Relaxed structures from a DFT study of the reaction Ru(chd)(CO)3* → Ru(cyclo[CH2CHCHCHCHCH])(CO)3* + H* on Al-terminated RuAl(100) precovered with 22.3 Ru per nm²

They can include metastable forms and reference structures, such as a clean host or a free molecule. Learned potentials proposed many of the starting structures, and made any amorphous part.

A slab (Al72Ru90, net moment 5.9 μB), relaxed in rev-vdW-DF2 with the first 72 atoms held:
162
Lattice="12.6974 0 0 0 12.6974 0 0 0 30" pbc="T T F"
Al 0 0 6
Al 4.233 0 6
Al 8.465 0 6
Al 2.116 2.116 6
Al 6.349 2.116 6
Al 10.581 2.116 6
Al 0 4.233 6
Al 4.233 4.233 6
Al 8.465 4.233 6
Al 2.116 6.349 6
Al 6.349 6.349 6
Al 10.581 6.349 6
Al 0 8.465 6
Al 4.233 8.465 6
Al 8.465 8.465 6
Al 2.116 10.581 6
Al 6.349 10.581 6
Al 10.581 10.581 6
Ru 2.116 0 7.496
Ru 6.349 0 7.496
Ru 10.581 0 7.496
Ru 0 2.116 7.496
Ru 4.233 2.116 7.496
Ru 8.465 2.116 7.496
Ru 2.116 4.233 7.496
Ru 6.349 4.233 7.496
Ru 10.581 4.233 7.496
Ru 0 6.349 7.496
Ru 4.233 6.349 7.496
Ru 8.465 6.349 7.496
Ru 2.116 8.465 7.496
Ru 6.349 8.465 7.496
Ru 10.581 8.465 7.496
Ru 0 10.581 7.496
Ru 4.233 10.581 7.496
Ru 8.465 10.581 7.496
Al 0 0 8.993
Al 4.233 0 8.993
Al 8.465 0 8.993
Al 2.116 2.116 8.993
Al 6.349 2.116 8.993
Al 10.581 2.116 8.993
Al 0 4.233 8.993
Al 4.233 4.233 8.993
Al 8.465 4.233 8.993
Al 2.116 6.349 8.993
Al 6.349 6.349 8.993
Al 10.581 6.349 8.993
Al 0 8.465 8.993
Al 4.233 8.465 8.993
Al 8.465 8.465 8.993
Al 2.116 10.581 8.993
Al 6.349 10.581 8.993
Al 10.581 10.581 8.993
Ru 2.116 0 10.489
Ru 6.349 0 10.489
Ru 10.581 0 10.489
Ru 0 2.116 10.489
Ru 4.233 2.116 10.489
Ru 8.465 2.116 10.489
Ru 2.116 4.233 10.489
Ru 6.349 4.233 10.489
Ru 10.581 4.233 10.489
Ru 0 6.349 10.489
Ru 4.233 6.349 10.489
Ru 8.465 6.349 10.489
Ru 2.116 8.465 10.489
Ru 6.349 8.465 10.489
Ru 10.581 8.465 10.489
Ru 0 10.581 10.489
Ru 4.233 10.581 10.489
Ru 8.465 10.581 10.489
Al 2.108 2.09 11.949
Al 10.59 2.089 11.949
Al 6.349 2.162 11.937
Al 0 4.187 11.937
Al 4.241 4.26 11.949
Al 8.457 4.259 11.949
Al 2.14 6.352 11.954
Al 6.349 6.393 11.98
Al 10.558 6.351 11.954
Al 0 8.467 11.967
Al 4.246 8.47 11.984
Al 8.451 8.47 11.984
Al 2.102 10.576 11.984
Al 6.349 10.579 11.967
Al 10.595 10.576 11.984
Al 0 12.653 11.979
Al 4.209 12.695 11.954
Al 8.489 12.694 11.953
Ru 6.349 0.068 13.404
Ru 8.473 2.15 13.439
Ru 4.226 2.151 13.439
Ru 2.124 4.199 13.44
Ru 10.574 4.198 13.44
Ru 0 6.281 13.404
Ru 0.001 2.04 13.483
Ru 6.349 4.309 13.483
Ru 4.25 6.376 13.525
Ru 8.448 6.374 13.524
Ru 2.133 8.458 13.506
Ru 10.563 8.457 13.506
Ru 4.215 10.589 13.505
Ru 8.482 10.588 13.505
Ru 2.099 12.671 13.524
Ru 10.599 12.67 13.524
Ru 6.348 8.515 13.577
Ru -0.001 10.531 13.577
Al 4.253 0.074 14.813
Al 8.445 0.073 14.813
Al 6.35 2.216 14.809
Al 0.001 4.132 14.81
Al 2.097 6.276 14.814
Al 10.602 6.274 14.813
Al -0.001 8.292 14.807
Al 6.347 10.754 14.807
Al 2.116 2.1 14.874
Al 10.584 2.098 14.876
Al 4.235 4.25 14.876
Al 8.464 4.247 14.875
Al 6.349 6.435 14.994
Al 4.203 8.493 14.978
Al 8.491 8.492 14.978
Al 2.143 10.556 14.978
Al 10.551 10.554 14.977
Al 0 12.612 14.993
Ru 6.349 0.248 16.456
Ru 4.265 2.191 16.488
Ru 8.436 2.187 16.489
Ru 2.087 4.16 16.489
Ru 10.614 4.157 16.488
Ru 0.001 6.101 16.457
Ru 2.328 0.142 16.617
Ru 10.372 0.134 16.616
Ru 0.004 2.092 16.588
Ru 6.353 4.257 16.588
Ru 4.025 6.213 16.617
Ru 8.677 6.206 16.616
Ru 1.928 8.113 16.594
Ru 10.767 8.108 16.594
Ru 6.344 8.982 16.568
Ru 12.693 10.064 16.568
Ru 4.419 10.937 16.595
Ru 8.276 10.932 16.593
Ru 6.353 6.638 17.529
Ru 0.003 12.408 17.528
Ru 4.154 8.591 17.576
Ru 8.535 8.581 17.57
Ru 2.187 10.465 17.571
Ru 10.502 10.455 17.575
Ru 4.422 0.283 18.14
Ru 8.277 0.278 18.139
Ru 2.213 2.192 18.054
Ru 6.35 2.224 18.064
Ru 10.49 2.187 18.051
Ru 0.003 4.124 18.065
Ru 4.142 4.16 18.051
Ru 8.563 4.156 18.054
Ru 1.93 6.068 18.139
Ru 10.77 6.064 18.14
Ru 12.696 7.937 18.202
Ru 6.348 11.113 18.204
